DFT results

Q: What does a mean-field microkinetic model on r2SCAN+rVV10//rev-vdW-DF2 (worse than guessing on published processes) give for thermal ALD of Ru on the Ru(0001) surface from alternating pulses of [RuCl₂(CO)₃]2 and O₃ (doses: 10 Pa for 2 s then 100 Pa for 10 s, with 5 s purges) (remark: this model missed its lab check; the model has no sink for the precursor's carbon, so any that stays limits growth; no growth of Ru, with solid RuO2 favoured; that may be false, as this functional puts deposition too far uphill)?
A: The net growth per cycle (GPC) of Ru at 100 °C is 0.00 atoms/nm², the net growth per cycle (GPC) of Ru at 200 °C is 0.00 atoms/nm² and the net growth per cycle (GPC) of Ru at 300 °C is 0.00 atoms/nm².